Computed values

GGA-PBEsol run on Cs4IrO4 (0 1 0) surface in No. 12, thickness t = 10.0 Å finished: maximum spin magnetic moment on a single atom = 1.030 μB
r²SCAN run on In3Ga3SSe5, Zn atom occupying a Ga lattice site (next to 1 In, 2 S and 1 Se) in a sheet, 1-in-9 replacement finished: a-axis length = 3.880 Å, cell parameter along the b axis = 20.22 Å, geometric thickness (center to center of the outermost atoms) = 5.433 Å, average of the 4 shortest interatomic distances from the doping site = 2.481 Å, relative change in area per atom = 0.780 %
MACE-MPA-0 (machine-learned potential) run on La3CrO in No. 221 finished: shear modulus (VRH average) = 19.74 GPa, Young's modulus E in the Hill approximation = 52.22 GPa, stiffness matrix element C11 = 68.10 GPa, stiffness matrix element C12 = 39.59 GPa, stiffness matrix element C44 = 24.55 GPa, Poisson's ratio ν_H in the Hill approximation = 0.323
GGA-PBEsol run on Y2FeCo3 (10-10) surface in No. 194, thickness t = 4.4 Å finished: surface formation energy = 1.52 J m⁻²
TPSS run on BaAgAlH6 in No. 216, Ga atom occupying an Al lattice site, 1-in-4 replacement (remark: doubtful: it includes the strain energy of another functional's geometry) finished: substitution energy = 1.09 eV
PBEsol+DMFT run on NiTi2O5 in No. 63 finished: max. long-lived d moment (PM state) = 1.861 μB, maximum short-time (τ = 0) d-shell moment = 1.903 μB
r2SCANh run on ordered In0.2Al0.8As0.2Sb0.8 in No. 44 finished: calculated band-gap energy = 1.75 eV
r²SCAN run on MgY2HfO6 in R3, P substituting for O (site 1 of 2), 1 in 24 finished: substitution energy = 7.97 eV
r2SCAN+rVV10 run on Nb2Mn3Ir in No. 194, neutral vacant Mn site, 36-atom supercell (remark: doubtful: the moment doesn't fit the electron count, so bands are partly filled on this k-mesh) finished: total spin moment m_s of the cell = 26.75 μB, maximum spin magnetic moment on a single atom = 3.067 μB
GGA-PBEsol run on beta-Nb2C in P-31m, (10-10) surface, 15.6 Å film finished: density of states within about 0.2 eV of the Fermi energy = 0.544 states/eV per atom
WC run on Ni2CuAl (1 1 0) surface in No. 47, thickness t = 8.2 Å (remark: doubtful: it includes the strain energy of another functional's geometry) finished: surface formation energy = 1.85 J m⁻²
vdW-DF-C09 run on Hf2ZrMo3N6 (10-10) surface in No. 189, thickness t = 8.8 Å finished: density of states within about 0.2 eV of the Fermi energy = 0.459 states/eV per atom
PET-OMAD-S (machine-learned potential) run on ZrNb2VN4 in No. 25 finished: shear modulus (VRH average) = 149.4 GPa, Young's modulus E in the Hill approximation = 381.2 GPa, Poisson's ratio ν_H in the Hill approximation = 0.276
LDA run on YCuP (11-20) surface in No. 187, thickness t = 5.8 Å finished: calculated band-gap energy = 0.00 eV
HSE run on ordered LaPd2As1.5P0.5 in No. 115, neutral vacant Pd site (site 2 of 3), 40-atom supercell finished: density of states within about 0.4 eV of the Fermi energy = 0.295 states/eV per atom
GGA-PBEsol run on Hf3TiVN5 in No. 160, neutral Ti-on-Hf antisite (site 3 of 3), 40-atom supercell, referenced to the pure elements (remark: doubtful: the cells may differ in a second way, such as a distortion that only some of them made, so their differences needn't come from the stated change) finished: E_f = -0.21 eV